1. Zr3Sn4Sb2 [C2], (001) surface: DFT-r2SCAN specific surface energy 1.17 J m⁻²
2. WC-type ruthenium monoboride(11-20): DFT-r2SCAN specific surface energy 3.12 J m⁻²
3. AlB2-type yttrium disilicide(11-22): DFT-r2SCAN specific surface energy 0.66 J m⁻²
4. CuHf2As(111) [P21/m, #11]: DFT-r2SCAN specific surface energy 1.60 J m⁻²
5. ScGeSi(130) [Cmcm, #63]: DFT-r2SCAN specific surface energy 1.16 J m⁻²
6. Zr24P8H(011) [P2, #3]: r²SCAN+rVV10 specific surface energy 2.10 J m⁻²
7. Al5Sr3(0001) [P63/mmc, #194]: DFT-r2SCAN specific surface energy 0.60 J m⁻²
8. IrZrSi(101) [Pnma, #62]: DFT-r2SCAN specific surface energy 2.18 J m⁻²
9. SnAlNb6(100) [Pm-3, #200]: DFT-r2SCAN specific surface energy 2.10 J m⁻²
10. La3PtSn3 [C2/m], (10-1) surface: DFT-r2SCAN specific surface energy 0.80 J m⁻²
11. Ga2TcHf2(100) [P4/mbm, #127]: DFT-r2SCAN specific surface energy 2.23 J m⁻²
12. InBiS2(10-17) [R-3m, #166]: r²SCAN+rVV10 specific surface energy 0.35 J m⁻²
13. Ag2HgSiSe4 [I-4], (001) surface: DFT-r2SCAN (remark: may be polar) specific surface energy 0.32 J m⁻²
14. tetragonal lead tellurite(110): r²SCAN+rVV10 specific surface energy 0.54 J m⁻²
15. ZnMoN2 [P63mc], (10-12) surface: DFT-r2SCAN specific surface energy 2.20 J m⁻²
16. AgPdY(011) [Cmcm, #63]: DFT-r2SCAN specific surface energy 1.12 J m⁻²
17. InBiO2(10-11) [P63/mmc, #194]: r²SCAN+rVV10 specific surface energy 0.95 J m⁻²
18. Ni3Bi2S2 [I213], (110) surface, no spin: r²SCAN+rVV10 specific surface energy 0.83 J m⁻²
19. TlSb15Br48 [Cm], (20-1) surface: r²SCAN+rVV10 specific surface energy 0.13 J m⁻²
20. fcc platinum(211): DFT-r2SCAN specific surface energy 1.87 J m⁻² [measured: Pt (Fm-3m): mean surface energy 2.28 J/m² (solid at melting point)]
21. Ga5Ag13(10-2) [Pm, #6]: DFT-r2SCAN specific surface energy 0.92 J m⁻²
22. antiperovskite Ca3PbO [Pm-3m], (110) surface: DFT-r2SCAN specific surface energy 0.91 J m⁻²
23. Zr7SiO16(011) [P1, #1]: DFT-r2SCAN specific surface energy 1.20 J m⁻²
24. FeB-type zirconium monosilicide(001): DFT-r2SCAN specific surface energy 1.89 J m⁻²